transition-state theory on rev-vdW-DF2//r2SCAN+rVV10 run on hydroxylated (101) face of α-cristobalite (SiO2) bearing 4.9 Q³ silanols per nm², etch step (*NH)SiF3 + H2O(g) → *NH2 + SiF3(OH)(g) (H2O breaking the last Si-N back bond), cell area 1.63 nm² (remark: r2SCAN+rVV10 missed its lab check on barriers; the reference surface relaxed to a lower form) finished: log10 of the rate of crossing the barrier in s⁻¹ (from the gas at 1 Torr, per free site, 25 °C) = -9.2, log10 of the rate of crossing the barrier in s⁻¹ (from the gas at 1 Torr, per free site, 250 °C) = -4.6, log10 of the rate of crossing the barrier in s⁻¹ (from the gas at 1 Torr, per free site, 600 °C) = -2.0